DFT results

compound; symmetry; case; functional; remark; result
indium gallium zinc oxide (InGaZnO₄); P2/m, No. 10; Se substitutional on O, Ga and Zn ordered in rows, charge +3, spin 1/2, on the O site with 1 Ga and 3 In at a mean 2.15 Å, about C1 symmetry, nucleus: In with 6 O at 2.14 to 2.22 Å, 4.19 Å from the atom with the most spin; DD-PBE0 on HSE06 geometries; "this charge is never the stable one; the isotropic part lacks core polarization"; "isotropic part of the ¹¹⁵In hyperfine interaction 40.1 MHz; axial hyperfine parameter b for indium-115 (with A∥ = a + 2b) 7.88 MHz"
aluminium nitride (AlN); -; Ga substitutional on Al, charge q = 0, n_def = 1×10²⁰ cm⁻³; PBEsol (partly with r2SCAN force constants) + T-matrix and Boltzmann transport; the same calculation in r2SCAN missed its lab check; "defect contribution to the mean phonon scattering rate at 2 THz 0.44 ns⁻¹; defect contribution to the mean phonon scattering rate at 3 THz 3.3 ns⁻¹; defect contribution to the mean phonon scattering rate at 4 THz 21 ns⁻¹; defect contribution to the mean phonon scattering rate at 6 THz 160 ns⁻¹; defect contribution to the mean phonon scattering rate at 8 THz 63 ns⁻¹; defect contribution to the mean phonon scattering rate at 12 THz 53 ns⁻¹"
EtI adsorbed on amorphous SiO2 with 4.1 OH per nm²; -; 0.69 intact molecules per nm²; r2SCAN+rVV10; "this method missed its lab check; one small patch, and a learned potential made the glass; the surface is metastable, as it has a lower form"; adsorption energy E_ads (negative = exothermic) -0.75 eV
decomposition of surface-bound CH₃CH₂CH₂ to surface-bound CH₃CHCH₂ and hydrogen adatom on Rh(111); -; -; harmonic transition-state theory on optB88-vdW//rev-vdW-DF2; the same calculation in rev-vdW-DF2 missed its lab check on barriers; "lg(k_fwd/s⁻¹) at 200 °C 10.1; lg(k_fwd/s⁻¹) at 300 °C 10.6; lg(k_fwd/s⁻¹) at 400 °C 11.0; log10 of the reverse rate constant in s⁻¹ at 300 °C, per site at unit coverages 6.1"